DFT results

Compound, Space group, Case, Functional, Remark, Result
Ti3VC3, Cmcm, -, DFT (r2SCAN), -, lattice parameter along the a axis 8.277 angstrom; b 8.652 angstrom; c 4.354 angstrom; calculated density 4.912 g/cm3; ⟨dNN⟩ 2.022 angstrom
AgCu3Al3, I4mm, -, DFT (PBEsol), -, E_f -0.13 eV atom⁻¹
CsB3S5, P1, -, hybrid DFT (HSE06), -, calculated energy band gap 3.53 eV
MgV2O5, Cmcm, strained +3.38% in shear between [001] and [100], DFT (PBEsol), -, net magnetic moment μ 0.25 Bohr magnetons per atom
AgGa6Sn, Amm2, -, DFT (r2SCAN), doubtful: it includes the strain energy of another functional's geometry, E_f 0.16 eV atom⁻¹
ZrPd2Sb, P63/mmc, -, DFT (r2SCAN), -, C33 190.1 GPa; C44 44.09 GPa; ν_VRH 0.373; polycrystalline longitudinal sound velocity 4.642 km/s; vt (polycrystal) 2.091 km/s; Debye temperature from elastic constants 264.6 K
MgIn2HfO6, R-3, uniaxially strained by -1.5% along [1-100], DFT (PBEsol), -, cell volume per atom 12.3 Å³/atom
PbZn2O3, Immm, P = 10 GPa, DFT (r2SCAN), -, cell volume per atom 11.8 Å³/atom
Co5GaAl4, P4/mmm, -, PET-OMat-S (machine-learned potential), without LO-TO splitting, highest Γ-point phonon frequency 393 cm^-1
HfMoSi, P-62m, -, PET-OMat-S (machine-learned potential), -, bulk modulus B 181 GPa
Sr2WTiO6, C2/m, -, hybrid DFT (HSE06), -, Debye temperature from elastic constants 544.2 K
YPtAlGe, Cmcm, "(001) biaxial strain, ε = -1.5%", DFT (PBEsol), -, DOS near EF (about ±0.2 eV) 0.456 states/eV per atom; E_strain 4.388 meV/atom; average in-plane stress (tensile positive) -2.631 GPa
YNi2B2, Fddd, -, hybrid DFT (HSE06), -, DOS near EF (about ±0.2 eV) 0.346 states/eV per atom
TiGe, Cmmm, same cell size and shape as TiSi, DFT (r2SCAN), doubtful, mean magnitude of the group velocity on the Fermi surface 4.629 10⁵ m/s
TaMo6, R-3m, -, hybrid DFT (HSE06), -, E_f -0.08 eV atom⁻¹
YAgSe2, R-3m, -, LAK, doubtful, mh* (harmonic average over directions) 0.386 m0
Y2Pt10Cd3Ga, Amm2, -, DFT (PBEsol), -, E_f -0.65 eV atom⁻¹
VCoSi, Pnma, "(010) biaxial strain, ε = +3%", MACE-MPA-0 (machine-learned potential), -, E_strain 11.43 meV/atom; average in-plane stress (tensile positive) 4.428 GPa
HP1-SiS2, -, uniaxially strained by -3.6% along [001], vdW-DF-C09, -, "E_strain 4.471 meV/atom; uniaxial stress (+ tensile, − compressive) -1.726 GPa"
Cu2HgSiO4, Pmn21, -, DFT (r2SCAN), -, cell volume per atom 12.0 Å³/atom
AgZnGaSe3, Cm, -, hybrid DFT (HSE06), -, lattice parameter along the a axis 13.62 angstrom; b 4.028 angstrom; c 5.951 angstrom; calculated density 5.423 g/cm3; ⟨dNN⟩ 2.451 angstrom; conventional unit cell angle β 115.8 °
WIrNi2, I4/mmm, -, PET-OMat-S (machine-learned potential), -, E_f -0.11 eV atom⁻¹
Ge6SiC, P3m1, "(0001) biaxial strain, ε = -3.6%", N12, -, cell volume per atom 18.4 Å³/atom
Y4Rh3Pt, P4/mmm, -, OFR2, -, DOS near EF (about ±0.2 eV) 0.502 states/eV per atom